DFT results

* chlorinated (-111)-oriented slab of monoclinic HfO2 with 9.2 × 10¹⁴ chlorine atoms per cm², ligand transfer Cl* + Sn(acac)2 → acac* + SnCl(acac), which hands acac to a top Hf atom (originally bonded to 4 O and 3 Cl), 1.31 nm² surface cell: HSE06-D3(BJ)//r2SCAN+rVV10 (remark: r2SCAN+rVV10 missed its lab check on barriers; a far lower form of the product probably exists; a lower path may exist; includes the strain of a crowded layer; the saddle may be that of another motion) reverse barrier from the adsorbed products 1.29 eV
* H-terminated 4H-SiC(000-1), reaction H* + H* → H2(g) (recombinative desorption) at two neighbouring top atoms (C-H and C-H), 0.98 nm² surface cell: RPBE//r2SCAN+rVV10 (remark: r2SCAN+rVV10 missed its lab check on barriers; a spin crossing wasn't calculated; its electronic state is in doubt) reverse barrier from the adsorbed products 0.39 eV
* clean (10-10) facet of wurtzite-phase ZnO, reaction SiMe3(NMe2) → SiMe3* + NMe2* (dissociative adsorption), 1.34 nm² surface cell: r2SCAN+rVV10 (remark: this method missed its lab check on barriers; a structure isn't fully relaxed; charge probably enters the slab's conduction band, so it's sensitive to the k-mesh and method) reverse activation barrier Ea(rev) 0.45 eV
* regular O site near the interface between amorphous InGa3Zn2O8 and amorphous HfO2 on top of it, 2.0 Å into the amorphous HfO2 from interface 1, total charge +1, reaction: O-H → H on another O, sought towards the channel's middle: r²SCAN (remark: one path at one site in one model; the products have a lower arrangement; not checked against measurements) backward barrier 0.92 eV
* regular Si-Si bond site in the near-interface region of SiO2 on (001)-oriented Si0.5Ge0.5 pseudomorphically strained to Si, 1.6 Å into the Si0.5Ge0.5 from interface 1, total charge 0, reaction: Si-Si + HF → Si-F + H-Si: r2SCAN+rVV10 (remark: one path at one site in one model; the products have a lower arrangement; not checked against measurements) backward barrier 1.68 eV, ΔE = E_final − E_initial 0.20 eV
* an O vacancy near the interface of amorphous La2O3 on amorphous SiO2, 1.8 Å into the amorphous La2O3 from interface 1, total charge 0, reaction: the O vacancy + H2 → 2 H on its cations: r2SCAN+rVV10 (remark: one path at one site in one model; the products have a lower arrangement; a lower spin state wasn't relaxed; not checked against measurements) backward barrier 2.40 eV, ΔE = E_final − E_initial -2.21 eV
* regular O site near the interface between amorphous In2O3 and amorphous HfO2 on top of it, 1.7 Å into the amorphous HfO2 from interface 2, total charge +1, reaction: O-H → H on another O, sought towards the channel's middle: HISS (remark: one path at one site in one model; the products have a lower arrangement; not checked against measurements) backward barrier 0.10 eV, ΔE = E_final − E_initial 0.06 eV
* (2×1)-reconstructed Ge(100) surface with each dimer atom capped by a single H, etch step (*Ge)GeF3 + H2O(g) → *GeH + GeF3(OH)(g) (H2O breaking the last Ge-Ge back bond; once the site has reacted with 2 HF), 1.28 nm² surface cell: r2SCAN+rVV10 (remark: this method missed its lab check on barriers; may include the relief of strain in an etched pit) reverse barrier from the adsorbed products 1.63 eV